| compound | symmetry | case | functional | remark | max. atomic spin moment m_s [Bohr magnetons] |
|---|---|---|---|---|---|
| LiH2AsOF6 | #74 | neutral lithium vacancy (VLi), supercell size: 44 atoms | DD-RSH-CAM | doubtful: differences from other cells or methods may come from unequal k-meshes, smearings or other settings | 0.451 |